Relaxed structures from a DFT study of Ge on Si's site at the Si core of the Frank partial of vacancy type in SiC (P63mc)

They can include metastable forms and reference structures, such as a clean host or a free molecule. Learned potentials proposed many of the starting structures, and made any amorphous part.

The defect in the dipole's cell (C360GeSi359), relaxed in r2SCAN:
720
Lattice="15.9459 -19.0004 0.0069 16.0182 19.0004 0.1043 0 0 12.3107" pbc="T T T"
Si 19.473 -8.436 0.049
C 21.252 -8.999 0.052
C 14.196 -6.487 0.05
C 19.481 -6.548 0.072
Si 15.982 -5.93 0.069
Si 21.236 -5.868 0.075
C 16.031 -4.059 0.105
C 21.253 -4.001 0.095
C 10.71 -3.706 0.067
Si 17.795 -3.438 0.111
Si 12.55 -3.335 0.104
Si 21.353 -0.924 0.141
C 8.989 2.863 0.12
Si 21.249 3.997 0.141
C 10.689 5.603 0.117
Si 7.117 5.744 0.066
C 16.011 5.93 0.123
C 21.276 5.858 0.103
Si 12.458 6.373 0.12
Si 17.771 6.571 0.115
C 7.127 7.652 0.065
C 12.468 8.252 0.097
C 17.769 8.464 0.091
Si 10.66 8.679 0.087
Si 15.992 9.078 0.091
C 10.663 10.561 0.066
C 17.875 -1.565 0.151
C 12.692 -1.51 0.188
Si 10.981 -0.871 0.236
Si 16.134 -0.935 0.162
C 16.127 0.93 0.194
C 21.246 0.897 0.247
Si 14.391 1.55 0.209
Si 19.53 1.551 0.213
C 14.295 3.409 0.163
C 19.493 3.423 0.154
Si 10.734 3.744 0.155
Si 16.034 4.056 0.153
C 11.044 0.918 0.295
Si 9.224 1.023 0.399
Si 6.355 0.232 1.222
C 4.492 -0.356 1.344
C 7.998 -3.315 1.406
C 2.627 -2.901 1.443
Si 4.456 -2.305 1.417
Si 0.788 0.324 1.424
C 25.269 0.456 1.351
C 16.782 -16.753 1.468
C 18.617 -14.201 1.519
C 13.233 -14.036 1.499
Si 15.032 -13.487 1.512
Si 20.406 -13.519 1.547
C 15.042 -11.569 1.542
C 9.734 -11.091 1.518
Si 13.286 -10.82 1.536
C 7.945 -8.382 1.501
Si 11.514 -8.144 1.538
C 6.165 -5.671 1.476
Si 7.97 -5.221 1.461
Si 24.228 -1.107 1.543
C 30.892 -0.306 1.536
Si 27.194 0.529 1.479
C 6.348 2.285 1.479
Si 2.664 2.877 1.468
C 20.401 -11.59 1.574
Si 18.608 -10.997 1.562
C 18.598 -9.097 1.581
C 13.266 -8.929 1.554
C 23.924 -8.75 1.601
Si 16.83 -8.457 1.577
Si 22.118 -8.308 1.596
C 16.844 -6.568 1.604
C 22.118 -6.44 1.611
C 11.52 -6.263 1.556
Si 18.61 -5.938 1.614
Si 13.34 -5.831 1.592
Si 23.865 -5.714 1.601
C 18.647 -4.065 1.643
C 13.399 -3.982 1.639
C 23.844 -3.893 1.599
Si 20.397 -3.406 1.643
Si 9.817 -3.01 1.61
Si 25.497 -2.979 1.593
C 29.109 -2.934 1.566
C 27.367 2.522 1.562
Si 29.189 3.028 1.574
Si 8.038 3.306 1.632
Si 23.882 3.818 1.575
C 8.029 5.216 1.618
C 23.94 5.66 1.589
Si 25.758 6.012 1.6
Si 9.777 6.095 1.647
Si 20.416 6.511 1.643
C 9.797 7.979 1.629
Si 7.982 8.372 1.606
C 15.124 8.422 1.634
C 20.418 8.394 1.621
Si 23.995 8.728 1.608
Si 13.329 8.94 1.631
Si 18.655 9.079 1.625
C 13.319 10.84 1.608
C 18.641 10.977 1.606
Si 11.51 11.297 1.602
Si 22.202 11.419 1.602
Si 16.858 11.634 1.604
C 11.496 13.212 1.589
C 16.841 13.556 1.582
Si 13.217 14.087 1.581
Si 18.638 14.175 1.575
Si 14.971 16.755 1.554
Si 15.183 -3.418 1.65
C 15.279 -1.554 1.698
C 20.493 -1.545 1.685
Si 13.551 -0.915 1.725
Si 18.734 -0.937 1.694
Si 16.962 1.562 1.733
C 11.68 3.32 1.706
C 16.898 3.438 1.696
C 22.098 3.408 1.685
Si 13.411 3.989 1.697
Si 18.644 4.055 1.69
C 13.372 5.84 1.663
C 18.642 5.932 1.658
Si 15.126 6.536 1.658
C 9.95 -1.179 1.804
C 13.569 0.926 1.757
C 18.702 0.928 1.752
Si 11.829 1.506 1.808
Ge 22.229 1.479 1.869
C 8.764 -0.068 2.046
C 7.281 -0.558 2.611
Si 24.535 1.276 2.849
Si 7.18 -2.508 2.9
Si 3.565 0.306 2.916
C 14.041 -16.691 3.004
Si 15.874 -16.097 3.013
C 15.913 -14.172 3.046
Si 12.384 -13.294 3.044
Si 8.847 -7.845 3.04
C 8.833 -5.946 3.018
Si 5.312 -4.945 3.007
C 5.345 -3.001 2.966
C 1.717 -0.324 2.953
C 28.062 -0.27 3.042
C 3.586 2.237 2.998
Si 5.404 2.907 3.026
Si 17.713 -13.556 3.062
C 17.717 -11.637 3.093
C 12.384 -11.381 3.07
Si 15.943 -10.969 3.087
Si 21.264 -10.887 3.122
Si 10.638 -10.564 3.06
C 15.935 -9.074 3.108
C 21.252 -8.999 3.13
C 10.601 -8.674 3.071
Si 14.178 -8.365 3.101
Si 19.473 -8.436 3.127
Si 24.798 -8.043 3.141
C 14.196 -6.487 3.128
C 19.481 -6.548 3.15
C 24.8 -6.172 3.139
Si 15.982 -5.93 3.146
Si 10.661 -5.569 3.095
Si 26.521 -5.27 3.135
C 10.71 -3.706 3.145
Si 22.991 -3.32 3.138
C 26.493 -3.339 3.129
Si 28.159 -2.335 3.101
C 23.155 -1.423 3.114
Si 29.962 0.356 3.073
C 24.7 3.096 3.095
Si 26.55 3.331 3.111
C 5.383 4.87 3.079
C 26.603 5.252 3.135
Si 7.117 5.744 3.144
Si 23.075 6.335 3.139
C 7.127 7.652 3.142
C 23.077 8.209 3.146
C 10.663 10.561 3.143
C 21.304 10.85 3.143
C 15.974 10.981 3.147
Si 14.174 11.551 3.142
Si 19.538 11.588 3.141
C 14.147 13.493 3.123
C 19.528 13.509 3.119
Si 15.928 14.188 3.118
C 15.902 16.117 3.095
Si 17.727 16.751 3.083
Si 21.236 -5.868 3.153
C 16.031 -4.059 3.183
C 21.253 -4.002 3.174
Si 17.795 -3.438 3.189
Si 12.549 -3.335 3.182
C 17.874 -1.565 3.228
Si 16.134 -0.935 3.239
Si 21.354 -0.926 3.24
C 8.989 2.863 3.197
C 14.295 3.409 3.241
C 19.496 3.421 3.234
Si 10.734 3.744 3.232
Si 21.25 3.997 3.223
Si 16.034 4.056 3.231
C 10.689 5.603 3.194
C 16.011 5.93 3.201
C 21.276 5.858 3.186
Si 12.458 6.373 3.197
Si 17.771 6.571 3.193
C 12.468 8.252 3.175
C 17.769 8.464 3.168
Si 10.66 8.679 3.165
Si 21.321 8.96 3.156
Si 15.992 9.078 3.168
C 12.692 -1.51 3.265
Si 10.981 -0.871 3.314
C 16.127 0.93 3.271
Si 14.391 1.55 3.286
Si 19.542 1.55 3.305
C 11.044 0.918 3.372
C 21.262 0.892 3.429
Si 9.223 1.023 3.476
Si 6.354 0.232 4.3
C 4.491 -0.356 4.421
C 25.267 0.457 4.435
C 16.782 -16.753 4.546
Si 7.97 -5.221 4.539
C 7.998 -3.315 4.483
C 2.627 -2.901 4.521
Si 4.456 -2.305 4.494
Si 0.789 0.324 4.502
Si 2.664 2.877 4.546
C 18.617 -14.201 4.597
C 13.234 -14.036 4.577
Si 15.032 -13.487 4.59
Si 20.406 -13.519 4.625
C 15.042 -11.569 4.62
C 9.731 -11.095 4.595
Si 18.608 -10.997 4.639
Si 13.286 -10.82 4.614
C 13.266 -8.929 4.632
C 7.945 -8.383 4.579
Si 11.514 -8.144 4.616
C 11.52 -6.263 4.634
C 6.165 -5.671 4.553
C 29.11 -2.934 4.644
Si 24.228 -1.108 4.62
C 30.893 -0.306 4.615
Si 27.194 0.531 4.561
C 6.348 2.285 4.556
C 27.367 2.523 4.64
Si 14.971 16.755 4.632
C 20.401 -11.59 4.652
C 18.598 -9.098 4.659
C 23.925 -8.75 4.679
Si 16.83 -8.458 4.655
Si 22.118 -8.308 4.674
C 16.844 -6.569 4.682
C 22.118 -6.44 4.689
Si 18.609 -5.94 4.692
Si 13.34 -5.831 4.669
Si 23.865 -5.714 4.679
C 18.645 -4.068 4.721
C 13.398 -3.982 4.716
C 23.844 -3.893 4.677
Si 15.183 -3.418 4.728
Si 20.394 -3.412 4.724
Si 9.817 -3.01 4.687
Si 25.498 -2.979 4.671
Si 29.189 3.028 4.652
Si 8.038 3.306 4.71
Si 23.878 3.802 4.657
C 8.029 5.216 4.696
C 23.933 5.649 4.665
C 13.372 5.84 4.741
C 18.642 5.932 4.735
Si 25.754 6.007 4.679
Si 9.777 6.095 4.724
Si 15.126 6.536 4.736
Si 20.415 6.513 4.721
C 9.797 7.979 4.706
Si 7.982 8.372 4.684
C 15.123 8.422 4.712
C 20.417 8.395 4.7
Si 23.995 8.728 4.686
Si 13.329 8.94 4.709
Si 18.655 9.079 4.703
C 13.319 10.84 4.686
C 18.641 10.978 4.684
Si 11.51 11.296 4.68
Si 22.202 11.419 4.679
Si 16.857 11.634 4.681
C 11.496 13.212 4.667
C 16.841 13.556 4.66
Si 13.217 14.087 4.659
Si 18.638 14.175 4.653
C 15.278 -1.554 4.776
C 20.486 -1.555 4.769
Si 13.551 -0.915 4.802
Si 18.73 -0.939 4.774
C 13.569 0.926 4.834
C 18.692 0.926 4.831
Si 16.957 1.561 4.811
C 11.68 3.32 4.783
C 16.897 3.438 4.773
C 22.095 3.358 4.766
Si 13.411 3.989 4.774
Si 18.643 4.055 4.768
C 9.95 -1.179 4.882
Si 11.829 1.506 4.886
Si 22.164 1.512 4.973
C 8.764 -0.068 5.124
C 7.281 -0.558 5.688
Si 24.477 1.276 5.917
C 5.345 -3.001 6.044
Si 7.18 -2.508 5.977
C 1.717 -0.324 6.031
Si 3.565 0.306 5.994
C 14.041 -16.691 6.082
Si 15.873 -16.097 6.09
C 15.913 -14.172 6.124
Si 17.713 -13.556 6.139
Si 12.382 -13.295 6.121
C 12.384 -11.382 6.148
Si 10.637 -10.566 6.138
C 10.6 -8.675 6.148
Si 8.847 -7.846 6.118
C 8.833 -5.946 6.096
Si 5.312 -4.945 6.084
C 28.061 -0.269 6.12
C 3.586 2.237 6.076
Si 5.404 2.907 6.104
C 17.717 -11.637 6.171
Si 15.943 -10.969 6.165
Si 21.264 -10.887 6.199
C 15.935 -9.074 6.186
C 21.252 -8.999 6.207
Si 14.178 -8.365 6.179
Si 19.473 -8.437 6.204
Si 24.798 -8.043 6.219
C 14.196 -6.488 6.206
C 19.481 -6.549 6.228
C 24.8 -6.172 6.217
Si 15.982 -5.93 6.224
Si 21.236 -5.87 6.231
Si 10.661 -5.569 6.173
Si 26.521 -5.27 6.213
C 10.709 -3.706 6.223
Si 22.991 -3.319 6.215
C 26.493 -3.339 6.207
Si 28.158 -2.335 6.179
C 23.155 -1.421 6.19
Si 29.961 0.356 6.151
C 24.7 3.095 6.173
Si 26.545 3.327 6.19
C 5.383 4.87 6.157
C 26.602 5.25 6.213
Si 7.117 5.744 6.222
Si 23.075 6.332 6.217
C 7.127 7.652 6.22
C 23.077 8.207 6.223
C 17.768 8.464 6.246
Si 10.66 8.679 6.242
Si 21.321 8.96 6.233
Si 15.991 9.078 6.246
C 10.663 10.561 6.221
C 21.304 10.85 6.221
C 15.974 10.981 6.224
Si 14.174 11.551 6.22
Si 19.538 11.588 6.218
C 14.147 13.493 6.201
C 19.528 13.508 6.197
Si 15.928 14.188 6.195
C 15.902 16.117 6.173
Si 17.727 16.751 6.161
C 16.03 -4.06 6.261
C 21.254 -4.005 6.252
Si 17.794 -3.439 6.266
Si 12.549 -3.336 6.259
C 17.871 -1.567 6.307
C 12.692 -1.511 6.342
Si 16.132 -0.936 6.317
Si 21.356 -0.917 6.309
C 16.123 0.929 6.349
C 8.989 2.863 6.275
C 14.294 3.409 6.318
C 19.494 3.421 6.311
Si 10.734 3.744 6.31
Si 21.249 3.991 6.3
Si 16.033 4.056 6.308
C 10.689 5.603 6.272
C 16.011 5.93 6.279
C 21.276 5.853 6.261
Si 12.458 6.373 6.275
Si 17.771 6.571 6.27
C 12.468 8.252 6.252
Si 10.981 -0.871 6.391
C 11.043 0.918 6.45
Si 14.388 1.55 6.364
Si 19.537 1.55 6.378
C 21.273 0.913 6.467
Si 9.223 1.023 6.553
Si 6.354 0.232 7.378
C 4.492 -0.356 7.499
C 25.257 0.46 7.506
C 16.782 -16.753 7.623
C 6.165 -5.671 7.631
Si 7.97 -5.221 7.617
C 7.998 -3.315 7.561
C 2.627 -2.901 7.598
Si 4.456 -2.305 7.572
Si 0.788 0.324 7.579
Si 27.185 0.532 7.636
C 6.348 2.285 7.634
Si 2.664 2.877 7.623
C 18.617 -14.201 7.674
C 13.233 -14.037 7.655
Si 15.031 -13.488 7.667
Si 20.406 -13.519 7.703
C 15.042 -11.569 7.697
C 20.401 -11.59 7.729
C 9.731 -11.096 7.673
Si 18.608 -10.997 7.717
Si 13.286 -10.821 7.691
C 18.598 -9.098 7.737
C 13.266 -8.929 7.71
Si 16.83 -8.457 7.732
C 7.945 -8.383 7.656
Si 11.514 -8.145 7.694
C 11.52 -6.263 7.712
Si 13.339 -5.831 7.747
Si 25.497 -2.978 7.749
C 29.109 -2.934 7.722
Si 24.227 -1.105 7.697
C 30.892 -0.306 7.692
C 27.366 2.522 7.718
Si 29.187 3.027 7.73
Si 23.878 3.802 7.733
C 23.933 5.649 7.744
C 11.496 13.212 7.745
C 16.841 13.556 7.738
Si 13.217 14.087 7.736
Si 18.638 14.175 7.731
Si 14.971 16.755 7.709
C 23.925 -8.75 7.756
Si 22.119 -8.309 7.752
C 16.844 -6.568 7.76
C 22.118 -6.441 7.766
Si 18.61 -5.939 7.77
Si 23.865 -5.713 7.757
C 18.646 -4.066 7.798
C 13.398 -3.982 7.794
C 23.844 -3.892 7.754
Si 15.182 -3.418 7.805
Si 20.396 -3.408 7.798
Si 9.817 -3.01 7.765
C 20.489 -1.548 7.839
Si 18.73 -0.939 7.849
Si 8.038 3.306 7.787
C 22.093 3.36 7.843
Si 18.642 4.056 7.845
C 8.029 5.216 7.774
C 13.372 5.84 7.818
C 18.641 5.932 7.813
Si 25.754 6.006 7.756
Si 9.777 6.095 7.802
Si 15.126 6.536 7.813
Si 20.415 6.51 7.797
C 9.797 7.979 7.784
Si 7.982 8.371 7.761
C 15.123 8.422 7.79
C 20.418 8.393 7.776
Si 23.994 8.727 7.763
Si 13.329 8.94 7.787
Si 18.655 9.078 7.78
C 13.319 10.84 7.763
C 18.641 10.977 7.761
Si 11.51 11.296 7.757
Si 22.202 11.419 7.757
Si 16.858 11.634 7.759
C 15.276 -1.554 7.854
Si 13.55 -0.915 7.88
C 13.567 0.926 7.912
C 18.692 0.926 7.905
Si 16.956 1.561 7.886
C 11.68 3.32 7.861
C 16.896 3.438 7.851
Si 13.41 3.989 7.852
C 9.95 -1.179 7.96
Si 11.828 1.506 7.963
Si 22.164 1.514 8.035
C 8.765 -0.068 8.201
C 7.282 -0.557 8.766
Si 24.477 1.276 8.992
C 5.345 -3.001 9.122
Si 7.18 -2.508 9.055
C 1.717 -0.324 9.108
Si 3.565 0.306 9.071
C 14.04 -16.691 9.159
Si 15.873 -16.098 9.168
C 15.913 -14.172 9.201
Si 17.713 -13.556 9.217
Si 12.382 -13.296 9.199
C 17.717 -11.637 9.248
C 12.383 -11.382 9.225
Si 15.942 -10.969 9.242
Si 10.637 -10.566 9.215
C 10.6 -8.675 9.226
Si 8.847 -7.846 9.195
C 8.833 -5.946 9.174
Si 5.312 -4.945 9.162
C 28.058 -0.269 9.196
Si 29.96 0.356 9.228
C 3.586 2.237 9.154
Si 5.404 2.907 9.181
C 5.383 4.87 9.235
Si 17.727 16.751 9.239
Si 21.264 -10.887 9.277
C 15.935 -9.074 9.264
C 21.252 -8.999 9.285
Si 14.178 -8.365 9.256
Si 19.473 -8.436 9.282
Si 24.798 -8.043 9.297
C 14.196 -6.488 9.283
C 19.481 -6.549 9.305
C 24.8 -6.172 9.295
Si 15.982 -5.93 9.302
Si 21.236 -5.869 9.308
Si 10.661 -5.569 9.25
Si 26.521 -5.27 9.291
C 16.03 -4.06 9.338
C 21.253 -4.004 9.327
C 10.709 -3.706 9.3
Si 17.794 -3.439 9.343
Si 12.549 -3.336 9.337
Si 22.99 -3.318 9.293
C 26.493 -3.339 9.284
Si 28.157 -2.334 9.256
C 23.154 -1.421 9.267
C 24.698 3.095 9.251
Si 26.544 3.327 9.267
C 26.601 5.249 9.291
C 10.689 5.603 9.35
Si 7.117 5.744 9.299
C 21.276 5.853 9.338
Si 23.074 6.332 9.294
Si 17.77 6.572 9.348
C 7.127 7.652 9.298
C 23.077 8.207 9.301
C 12.468 8.252 9.33
C 17.768 8.464 9.324
Si 10.66 8.679 9.32
Si 21.321 8.959 9.31
Si 15.991 9.078 9.324
C 10.663 10.561 9.299
C 21.304 10.85 9.298
C 15.974 10.981 9.302
Si 14.174 11.551 9.298
Si 19.538 11.588 9.296
C 14.147 13.493 9.278
C 19.528 13.508 9.274
Si 15.928 14.188 9.273
C 15.902 16.117 9.251
C 17.871 -1.566 9.383
C 12.692 -1.511 9.421
Si 16.132 -0.936 9.394
Si 21.356 -0.916 9.382
C 16.122 0.929 9.425
Si 14.388 1.55 9.44
C 8.989 2.863 9.353
C 14.294 3.409 9.396
C 19.493 3.422 9.388
Si 10.734 3.744 9.388
Si 21.248 3.992 9.377
Si 16.032 4.056 9.386
C 16.011 5.93 9.356
Si 12.458 6.373 9.353
Si 10.981 -0.871 9.469
C 11.044 0.918 9.528
C 21.271 0.915 9.526
Si 19.535 1.551 9.452
Si 9.223 1.023 9.632
Si 6.355 0.232 10.455
C 7.998 -3.315 10.639
Si 4.456 -2.305 10.65
C 4.492 -0.356 10.577
C 25.258 0.461 10.584
C 16.782 -16.753 10.701
C 13.233 -14.036 10.732
Si 15.031 -13.488 10.745
C 7.945 -8.383 10.733
C 6.165 -5.671 10.709
Si 7.97 -5.221 10.694
C 2.627 -2.901 10.676
Si 0.788 0.324 10.656
Si 27.185 0.532 10.713
C 6.348 2.285 10.712
Si 2.664 2.877 10.701
C 18.617 -14.201 10.752
Si 20.406 -13.519 10.78
C 15.042 -11.569 10.775
C 20.401 -11.59 10.807
C 9.731 -11.095 10.751
Si 18.608 -10.997 10.794
Si 13.286 -10.821 10.768
C 18.598 -9.097 10.814
C 13.266 -8.929 10.787
C 23.925 -8.75 10.834
Si 16.83 -8.457 10.81
Si 22.118 -8.308 10.829
Si 11.514 -8.144 10.771
C 16.844 -6.569 10.837
C 22.118 -6.44 10.844
C 11.52 -6.263 10.789
Si 18.609 -5.939 10.847
Si 13.34 -5.831 10.825
Si 23.865 -5.713 10.834
C 23.844 -3.892 10.832
Si 9.817 -3.01 10.843
Si 25.497 -2.978 10.826
C 29.109 -2.934 10.799
Si 24.227 -1.104 10.774
C 30.892 -0.306 10.769
C 27.365 2.522 10.795
Si 29.187 3.027 10.807
Si 23.877 3.802 10.81
C 23.933 5.649 10.821
Si 25.754 6.006 10.834
Si 7.982 8.372 10.839
Si 23.995 8.728 10.841
C 13.319 10.84 10.841
C 18.641 10.978 10.839
Si 11.51 11.296 10.835
Si 22.202 11.419 10.834
Si 16.857 11.634 10.837
C 11.496 13.212 10.823
C 16.841 13.556 10.815
Si 13.217 14.087 10.814
Si 18.638 14.175 10.808
Si 14.971 16.755 10.787
C 18.645 -4.067 10.876
C 13.399 -3.982 10.872
Si 15.183 -3.418 10.883
Si 20.395 -3.41 10.873
C 15.278 -1.554 10.932
C 20.487 -1.553 10.91
Si 18.73 -0.939 10.925
Si 8.038 3.306 10.865
C 11.68 3.32 10.939
C 16.896 3.439 10.928
C 22.093 3.36 10.918
Si 13.411 3.989 10.93
Si 18.641 4.056 10.922
C 8.029 5.216 10.851
C 13.372 5.84 10.896
C 18.641 5.933 10.89
Si 9.777 6.095 10.88
Si 15.126 6.536 10.891
Si 20.415 6.513 10.874
C 9.797 7.979 10.862
C 15.124 8.422 10.867
C 20.417 8.395 10.853
Si 13.329 8.94 10.864
Si 18.655 9.079 10.858
C 9.95 -1.179 11.037
Si 13.551 -0.915 10.958
C 13.569 0.926 10.991
C 18.688 0.926 10.977
Si 11.829 1.506 11.042
Si 16.954 1.562 10.962
Si 22.162 1.513 11.095
C 8.765 -0.068 11.279
C 7.282 -0.557 11.844
Si 7.18 -2.508 12.133
Si 3.565 0.306 12.149
Si 24.477 1.277 12.07
C 14.041 -16.691 12.236
Si 15.873 -16.097 12.245
Si 5.312 -4.945 12.24
C 5.345 -3.001 12.2
C 1.717 -0.324 12.186
C 3.586 2.237 12.231
C 15.913 -14.172 12.279
Si 17.713 -13.556 12.294
Si 12.383 -13.295 12.276
C 17.717 -11.637 12.326
C 12.384 -11.382 12.303
Si 15.942 -10.969 12.32
Si 10.638 -10.564 12.292
C 15.935 -9.074 12.342
C 10.601 -8.674 12.303
Si 14.178 -8.365 12.334
Si 8.847 -7.845 12.272
C 8.833 -5.946 12.251
Si 10.661 -5.569 12.328
Si 28.158 -2.335 12.333
C 23.155 -1.42 12.345
C 28.062 -0.27 12.272
Si 29.961 0.356 12.305
Si 5.404 2.907 12.259
C 24.698 3.096 12.329
Si 26.544 3.327 12.344
C 5.383 4.87 12.312
C 15.902 16.117 12.328
Si 17.727 16.751 12.316
Si 21.264 -10.887 12.355
Si 24.798 -8.043 12.374
C 24.8 -6.172 12.372
Si 26.521 -5.27 12.368
Si 22.991 -3.318 12.37
C 26.493 -3.339 12.362
C 26.602 5.25 12.368
Si 23.075 6.335 12.372
C 23.077 8.209 12.378
Si 21.321 8.96 12.388
C 21.304 10.85 12.376
C 15.974 10.981 12.38
Si 14.174 11.551 12.376
Si 19.538 11.588 12.374
C 14.147 13.493 12.356
C 19.528 13.509 12.352
Si 15.928 14.188 12.351
